First-principles data

Q: What does r²SCAN give for CsBeH3 (cesium beryllium hydride) (space group C2/m)?
A: The field gradient Vzz (Cs) is -3.59 ×10²¹ V/m², the field gradient's asymmetry (Cs) is 0.92, the quadrupole coupling size (Cs) is 0.298 MHz, the highest NQR line (Cs) is 0.058 MHz, the field gradient Vzz (Be) is 0.68 ×10²¹ V/m² and the field gradient's asymmetry (Be) is 0.34.